DFT results

When La6Mg5Zn (Cmmm, No. 65) is calculated with r2SCAN meta-GGA, the CIE L* is 82, the colour parameter a* is 2, the CIE b* is 0.00 and the colour coordinate C* (CIELAB) is 2. We ran r2SCAN meta-GGA on KMo2P3O14 (P2_1, No. 4) and found that its P–O nearest-neighbor distance is 1.49 Å, its Mo–O nearest-neighbor distance is 1.69 Å and its K–O nearest-neighbor distance is 2.67 Å. When K2Pb(SeO3)2 (R-3m, No. 166) is calculated with r2SCAN shifted to the HSE06 gap+SOC, the n(E ⊥ c) at 589 nm is 1.94 and the refractive index n_c at 589 nm is 1.81. When Co3RhS6 (R-3) is calculated with r2SCAN meta-GGA, the Co–S nearest-neighbor distance is 2.23 Å and the Rh–S nearest-neighbor distance is 2.38 Å. We ran r2SCAN meta-GGA on SrLa2Rh2 (C2/m) and found that its mean Bader effective charge Q_B of Sr is 1.17 e, its mean Bader effective charge Q_B of La is 1.18 e and its mean Bader effective charge Q_B of Rh is -1.76 e. When Mg3ZnO4 (Cm) is calculated with r2SCAN meta-GGA, the splitting of the top two valence bands is 0.00 eV. When TiNbZn6 (P4/mmm) is calculated with r2SCAN meta-GGA, the mean Bader effective charge Q_B of Ti is 1.25 e, the mean Bader effective charge Q_B of Nb is 0.82 e and the mean Bader effective charge Q_B of Zn is -0.34 e. We ran r2SCAN meta-GGA on Y2Ga12Al (P4/nbm, No. 125) and found that its ρλ along the worst axis is 47.7 ×10⁻¹⁶ Ω m². We ran r2SCAN meta-GGA on YTaAl (P4/nmm) and found that its Y 4d projected DOS at the Fermi level (states/eV per Y atom) is 0.54, its Ta 5d projected DOS at the Fermi level (states/eV per Ta atom) is 0.62 and its Al 3p projected DOS at the Fermi level (states/eV per Al atom) is 0.22. When NaHS3 (P2_1, No. 4) is calculated with r2SCAN meta-GGA, the abs(C_Q) for H is 0.084 MHz and the position of the highest-frequency peak in the hydrogen NQR spectrum is 0.067 MHz. We ran r2SCAN+rVV10 on C32H32ClN4O4Ru2 (I-4) and found that its energy above the hull (EAH) is 165 meV/atom, its cohesion energy is 5.06 eV/atom and its crystallographic density D_x is 1.79 g/cm^3. We ran r2SCAN meta-GGA on ScNi5 (P6/mmm) and found that its d(log moment)/d(log volume) is 1.40 and its bulk modulus is 177 GPa. When LaY2MgCo (P4/mmm, No. 123) is calculated with r2SCAN meta-GGA, the volume is 29.5 Å³/atom. We ran r2SCAN meta-GGA on Sr3ZnAl4 (Pmmn, No. 59) and found that its mean interband ε″ (800–2500 nm) is 22. We ran r2SCAN+SOC on RbYZnSe3 (Cmcm, No. 63) and found that its r²SCAN energy gap with spin-orbit interaction is 2.49 eV. We ran r2SCAN+rVV10 on Ca2Sb (P4/nmm) and found that its real part of the dielectric function at 633 nm is 10 and its ε_2 at 633 nm is 5.1. When CaIn2Bi2 (Cmcm, No. 63) is calculated with r2SCAN+rVV10, the small-sphere absorption in water over the 400–700 nm range is 12 μm²/μm³ and the small-sphere absorption in water over the 700–1350 nm range is 3.2 μm²/μm³. We ran r2SCAN meta-GGA on L21 NdAg2In and found that its ħω_p (intraband, unscreened) is 4.47 eV, its lowest volume plasmon energy E_p is 11.64 eV, its solar absorptance at zero transmittance is 45 %, its visible light transmittance of a 10 nm film is 25 % and its mean interband ε″ (800–2500 nm) is 23. When Rb2AgNbSe4 (Fddd) is calculated with r2SCAN+rVV10, the elastic constant C44 is 4.3 GPa, the elastic constant C55 is 6.2 GPa and the elastic constant C66 is 12.1 GPa. We ran r2SCAN meta-GGA on Au5ZnGa (Cmcm, No. 63) and found that its ω_p is 6.47 eV, its root-mean-square Fermi velocity is 10.2 ×10⁵ m/s, its resistivity–mean free path product (ρλ) is 12.6 ×10⁻¹⁶ Ω m², its minimum plasma energy ħω_p is 6.14 eV, its largest intraband plasma frequency is 7.05 eV and its resistivity–mean free path product along the best axis is 10.7 ×10⁻¹⁶ Ω m². We ran r2SCAN+rVV10 on Sr3GaSb3 (P21/c) and found that its VBM-referenced center of mass of the occupied Sb 5p partial DOS is -1.72 eV. We ran r2SCAN+rVV10 on C5H11O6P (P-1, No. 2) and found that its electron occupation of the 2p subshell per oxygen atom is 4.7 and its VBM-referenced center of mass of the occupied O 2p partial DOS is -3.77 eV. When RhPtP (Pcca, No. 54) is calculated with r2SCAN meta-GGA, the ρλ along the worst axis is 19.7 ×10⁻¹⁶ Ω m². When NiAsP (P2_1/c, No. 14) is calculated with r2SCAN meta-GGA, the Ni 3d projected DOS at the Fermi level (states/eV per Ni atom) is 0.31, the As 4s projected DOS at the Fermi level (states/eV per As atom) is 0.042, the As 4p projected DOS at the Fermi level (states/eV per As atom) is 0.22 and the P 3p projected DOS at the Fermi level (states/eV per P atom) is 0.20. We ran r2SCAN meta-GGA on Fe3NiSi4 (R3) and found that its net magnetic moment μ is 0.27 μB per atom. We ran r2SCAN meta-GGA on La4Al (C2/m, No. 12) and found that its net magnetic moment μ is 0.14 μB per atom. We ran r2SCAN meta-GGA on Sc2ZnN (Cmcm) and found that its real part of the dielectric function at 633 nm is 1.4 and its ε_2 at 633 nm is 12. We ran r2SCAN meta-GGA on Ni3Ga2Al (P-3m1) and found that its abs(C_Q) for Al is 0.620 MHz and its position of the highest-frequency peak in the aluminum NQR spectrum is 0.186 MHz. When Sr3As2 (Pnma, No. 62) is calculated with r2SCAN+rVV10, the electron occupation of the 4s subshell per arsenic atom is 1.8, the VBM-referenced center of mass of the occupied As 4s partial DOS is -9.15 eV, the electron occupation of the 4p subshell per arsenic atom is 4.9 and the VBM-referenced center of mass of the occupied As 4p partial DOS is -1.07 eV. We ran r2SCAN meta-GGA on HfZn (Cmcm, No. 63) and found that its reflectance (λ = 450 nm) is 39 %, its reflectance (λ = 550 nm) is 42 %, its reflectance (λ = 633 nm) is 48 % and its reflectance (λ = 650 nm) is 50 %. When Fe3VSb2(PO4)6 (P1, No. 1) is calculated with r2SCAN+U shifted to the HSE06 gap, the refractive index n (λ → ∞) is 1.82, the optical permittivity ε_opt is 3.30, the n(589 nm) is 1.88, the long-wavelength Δn is 0.061, the optical anisotropy Δn (589 nm) is 0.091 and the threshold energy for direct absorption of 1 per micrometer is 2.53 eV. We ran r2SCAN meta-GGA on Ti2RhGe2 (C2/m, No. 12) and found that its mean Bader effective charge Q_B of Ti is 1.35 e, its mean Bader effective charge Q_B of Rh is -1.04 e and its mean Bader effective charge Q_B of Ge is -0.84 e.